Computed values

We ran PET-MAD-S 1.6 (machine-learned potential) on cubic KTO (+0.75% biaxial strain in the (110) plane) and found that its elastic strain energy is 1.624 meV per atom and its mean in-plane stress (negative in compression) is 2.695 GPa. We ran GFN1-xTB (tight binding) on In2Ga2N3As (space group #25) (+3.6% biaxial strain in the (010) plane) and found that its elastic strain energy is 18.16 meV per atom and its mean in-plane stress (negative in compression) is 4.410 GPa. When ordered GaTe0.25S0.75 (space group #156) (-2.25% biaxial strain in the (0001) plane) is calculated with optB88-vdW, the elastic strain energy is 8.553 meV per atom and the mean in-plane stress (negative in compression) is -2.614 GPa. We ran rigid-ion Morse (force field) on the magnesium calcium oxide MgCaO2 (space group #166) (-2.4% biaxial strain in the (0001) plane) and found that its elastic strain energy is 10.45 meV per atom and its mean in-plane stress (negative in compression) is -6.249 GPa. When CdI2-type nickel dioxide (+0.8% uniaxial strain along [1-100]) is calculated with rVV10 (remark: doubtful: it relaxed to a cell whose proportions differ from the given one's by over 8%), the elastic strain energy is 0.520 meV per atom and the applied uniaxial stress (σ > 0 for tension) is 2.293 GPa. We ran PBEsol on the magnesium cadmium zinc oxide Mg2CdZnO4 (space group #8) (+1% biaxial strain in the (001) plane, other dimensions held) and found that its elastic strain energy is 2.014 meV per atom and its mean in-plane stress (negative in compression) is 2.469 GPa. When lithium hydrogen selenide (space group #9) (-1.6% uniaxial strain along [001]) is calculated with optB88-vdW, the elastic strain energy is 0.380 meV per atom and the applied uniaxial stress (σ > 0 for tension) is -0.403 GPa. When HfSiO4 (space group I41/amd) (+2% biaxial strain in the (100) plane, other dimensions held) is calculated with PET-MAD-S 1.6 (machine-learned potential), the elastic strain energy is 15.64 meV per atom and the mean in-plane stress (negative in compression) is 11.12 GPa. We ran PBEsol on the vanadium lead oxide VPbO2 (space group #166) (+2% uniaxial strain along [1-100]) (remark: doubtful) and found that its elastic strain energy is -2.978 meV per atom. We ran HISS on PbSi4C (space group Imm2) (-3.6% uniaxial strain along [010], other dimensions held) (remark: doubtful) and found that its elastic strain energy is 13.73 meV per atom. We ran PET-OMat-S (machine-learned potential) on the barium strontium tantalum oxide Ba3SrTa2O9 (space group #164) (-2% biaxial strain in the (0001) plane) and found that its elastic strain energy is 7.206 meV per atom and its mean in-plane stress (negative in compression) is -3.701 GPa. When the indium gallium aluminum nitride In2GaAl2N5 (space group #160) (+2% uniaxial strain along [1-100], other dimensions held) is calculated with PBEsol, the elastic strain energy is 4.408 meV per atom and the applied uniaxial stress (σ > 0 for tension) is 5.543 GPa. We ran PET-OMAD-S (machine-learned potential) on chalcopyrite silver aluminium telluride (-0.8% uniaxial strain along [110]) and found that its elastic strain energy is 0.306 meV per atom and its applied uniaxial stress (σ > 0 for tension) is -0.399 GPa. We ran PBEsol on the copper mercury tin sulfide Cu2HgSnS4 (space group #121) (+1.5% biaxial strain in the (001) plane, other dimensions held) and found that its elastic strain energy is 4.507 meV per atom and its mean in-plane stress (negative in compression) is 2.235 GPa. We ran PET-OMAD-S (machine-learned potential) on tellurium trioxide (space group #167) (+3% uniaxial strain along [0001]) and found that its elastic strain energy is 5.335 meV per atom and its applied uniaxial stress (σ > 0 for tension) is 4.773 GPa. When the ruthenium nickel silicide RuNi3Si8 (space group #221) (+2.4% biaxial strain in the (001) plane, other dimensions held) is calculated with r2SCAN (remark: doubtful), the elastic strain energy is 15.62 meV per atom.